Calculated properties

2H-stacked MoTe2 (P63/mmc) in which niobium substitutes for 4.17% of the molybdenum atoms (impurity density 5.4×10²⁰ cm⁻³), bulk layered crystal, neutral dopants (q = 0) in a periodic array, cell vectors fixed at the undoped r2SCAN+rVV10 lattice, site symmetry -6m2 | r2SCAN+rVV10 (remark: not checked against measurements) | mean nearest-neighbour distance of niobium: 2.767 Å | shift of Nb away from its nominal lattice site: 0.00 Å | mean nearest-neighbour distance at the substitution site in the pristine host: 2.722 Å